- amorphous indium gallium zinc oxide with an atomic ratio of In:Ga:Zn = 1:3:6, Zn atom (bonded to 4 O; 3.72 Å from the defect) at an O vacancy holding one H (charge -1; as H on metal; the missing O was bonded to 1 Ga and 3 Zn; nearest metals Zn at 1.5 Å, Ga at 1.7 Å, Zn at 2.0 Å, Zn at 2.3 Å and Ga at 3.5 Å): HSE06 on r2SCAN geometries (remark: such values missed their lab check; a learned potential made the glass; metals trap two of the electrons, and in HSE06 such forms are almost never as stable as charge +1) ⁶⁷Zn quadrupole coupling C_Q (eQV_zz/h) 25.8 MHz
- Si vacancy near the interface of a HfO2/SiO2 stack on Si(110), 0.6 Å into the Si from interface 4, the lower (110) face of Si against SiO2, at a site bonded to 1 O + 3 Si: HISS (remark: one site in one model; a metastable level in HSE06; includes a wider rearrangement of the stack; not converged with the cell's size; the same calculation in HSE06 missed its lab check) Et − Ev (+2/+1), Si 0.41 eV
- ordered Hf0.5Zr0.5O2 [Pc], F(O)-La(Zr), polar orthorhombic phase, Hf and Zr in alternate (001) planes, charge -1, spin 1/2, on the O site with 1 Hf and 2 Zr at a mean 2.11 Å, about C1 symmetry, nucleus: Zr with 7 O at 2.07 to 2.22 Å, 3.3 Å from the atom with the most spin: HSE06 hybrid DFT (remark: hardly checked against measurements for such a metal; this charge is never the stable one; the orbital term is left out, and may be large; the isotropic part lacks core polarization) axial hyperfine parameter b of ⁹¹Zr (defined by A∥ = a + 2b) -3.10 MHz
- hydroxylated α-cristobalite SiO2(101) (single silanols, 4.9 OH/nm²), band of the Si-O stretch of O bonded to Si and Y (the higher in wavenumber of 2 such; one mode per cell) at the reacting site before the step Y-O-H* + HfCl4 → Y-O-HfCl3* + HCl (earlier: YCp3 binds at O-H and loses Cp as CpH, then H2O replaces the grafted group's Cp with OH, releasing CpH (twice)), A_cell = 1.6 nm²: GGA-PBEsol (remark: such values missed their lab check in r2SCAN+rVV10; one OH had gained or lost an atom beforehand, which the equation doesn't show) harmonic frequency ω 1060 cm⁻¹